Computed values

With PBEsol on HSE06 geometries, we obtain for a regular Si-Si bond with added S (charge 0; 1.6 Å into the Si from the interface; nearest its centre are Si at 1.7 Å, Si at 1.7 Å and O at 2.1 Å) in a stack of model structure 2 for the SiO2-on-Si(001) system (remark: atoms' shifts narrowly missed their lab check; one small model of the interface; the passivant doesn't stay bonded at the defect; the named bond stays whole, and another breaks) an initial-state contribution to the defect-induced Si 2p binding-energy shift ΔEB, averaged over 2 atoms at a distance of 1.7 Å from the defect center of -0.01 eV, a change in initial-state O 1s binding energy caused by the defect at one atom 2.1 Å from its centre of -0.09 eV, a change in initial-state Si 2p binding energy caused by the defect at one atom 2.5 Å from its centre of -0.14 eV, a change in initial-state O 1s binding energy caused by the defect at one atom 2.6 Å from its centre of -0.03 eV, a change in initial-state O 1s binding energy caused by the defect at one atom 2.7 Å from its centre of -0.01 eV and a change in initial-state Si 2p binding energy caused by the defect at one atom 2.7 Å from its centre of 0.36 eV.